* La3YAl4O12 [Im-3m]: BLYP calculated bandgap 3.49 eV